Simulation summary

compound  symmetry  system  theory  remark  result
BeSr2As2  Cmc21, #36  -  GGA-PBEsol  -  density of states within about 0.4 eV of the Fermi level 0.097 states/eV per atom
Al2Se5  C2/m, #12  -3% uniaxial deformation along [010], cell otherwise fixed  rVV10  without LO-TO splitting  highest zone-center phonon 432 cm-1
Ru3WTa4  I4/mmm, #139  -  r2SCAN meta-GGA  -  lattice constant a 4.491 Å; lattice constant c 12.66 Å; density 15.75 g/cm³; mean distance to the nearest neighbour 2.727 Å
PdCuAs  F-43m, #216  -  r2SCAN+rVV10  -  volume 15.9 Å³/atom
In4Ba3O9  R3, #146  -  mBEEF  doubtful: it includes the strain energy of another functional's geometry  formation energy -2.22 eV/atom
Ge5Si  Imm2, #44  -  HISS  -  computed smallest direct gap 1.700 eV
Zn2Ba3P4  C2/m, #12  -  r2SCAN meta-GGA  -  volume 25.9 Å³/atom
CdHgSTe  R3m, #160  -  GGA-PBEsol  -  volume 29.5 Å³/atom
CdInPSe  R3m  -1.5% uniaxial strain along [0001]  PET-OMAD-S (machine-learned potential)  -  volume 26.5 Å³/atom
LaTlTe2  R3m, #160  -  r2SCAN meta-GGA  -  formation energy -1.33 eV/atom
InGa2AlAs2P2  P2  -  HSE12  -  computed band gap 2.00 eV
GaCuSTe  I212121, #24  -  DFT-LDA  -  volume 22.1 Å³/atom
Cd5Mg2STe6  R3m, #160  (0001) in-plane biaxial strain of +1.2%  r2SCAN meta-GGA  -  computed band gap 0.94 eV
AuBa2As  Fm-3m, #225  -  GGA-PBEsol  -  volume 30.1 Å³/atom
Hf2MoIn  P4/mmm  at 6 GPa  HSE06 hybrid DFT  without LO-TO splitting  highest zone-center phonon 216 cm-1
Ru2TiY  P4/mmm, #123  -  GGA-PBEsol  -  lowest optical phonon at the zone centre (negative if imaginary) 116.2 cm⁻¹; resistivity from phonons at 300 K (in the basal plane) 5.677 μΩ cm; resistivity from phonons at 300 K (along c) 6.547 μΩ cm; electron-phonon coupling constant λ 0.164; electrons' mean free path at 300 K 20.06 nm
LiLa2NbO6  P21/c  +4.5% shear strain between [001] and [010]  r2SCAN meta-GGA  -  energy relative to the unstrained cell 5.471 meV/atom; shear stress 3.012 GPa
Al2InAs3  Imm2, #44  (001) in-plane biaxial strain of -1.2%  GGA-PBEsol  -  energy relative to the unstrained cell 2.193 meV/atom; mean in-plane stress, positive in tension -1.194 GPa
Al2SrTe4  I422, #97  -  r2SCAN meta-GGA  -  density 4.563 g/cm³; mean distance to the nearest neighbour 2.763 Å; lattice constant a 8.406 Å; lattice constant c 6.716 Å; mean distance from the Sr site to its 8 nearest neighbours 3.541 Å
Mg6CdZn2W3  Fmmm, #69  -  PET-OMAD-S (machine-learned potential)  -  formation energy 0.55 eV/atom
CsMgAuSe2  Cmme  -  GGA-PBEsol  -  static dielectric constant 10.3
Sc3Sb2Se  Immm, #71  -3.6% strain applied along the [100] axis  PET-OMAD-S (machine-learned potential)  -  volume 22.5 Å³/atom
TcKRb2O4  I-4, #82  at p = 2.5 GPa  r2SCAN meta-GGA  -  change in volume -7.019 %
Zr4Hf2BC3  C2, #5  -  GGA-PBEsol  doubtful: it relaxed to a cell whose proportions differ from the given one's by over 8%  longitudinal speed of sound in a polycrystal 6.109 km/s; transverse speed of sound in a polycrystal 3.614 km/s; elastic Debye temperature 479.4 K
Ra3BaF8  Pm-3m, #221  -  GGA-PBEsol  -  electron effective mass 0.43 m_e
CuAl2-type FeGe2  -  at p = 9 GPa  PBEsol+SOC  -  magnetic moment 0.35 μB/atom
Ga2Zn2Y  I4/mmm, #139  -  GGA-PBEsol  -  bulk modulus 86 GPa
KTlCl4  I41/a  -  HSE06 hybrid DFT  -  computed band gap 3.67 eV
Sc3N2  P-3m1  +1.5% biaxial strain in the (0001) plane, other dimensions held  r2SCAN meta-GGA  without LO-TO splitting  highest zone-center phonon 523 cm-1
Cs2O8IBr  I-4m2, #119  (001) in-plane biaxial strain of +1.5%  PET-OMat-S+D3(BJ) (machine-learned potential)  -  volume 22.0 Å³/atom
InAl7N5AsP2  Pm  -1% uniaxial strain along [010]  HSE06 hybrid DFT  -  computed smallest direct gap 0.268 eV
K2CsTeH  P4/mmm, #123  -  HSE06 hybrid DFT  -  computed band gap 3.01 eV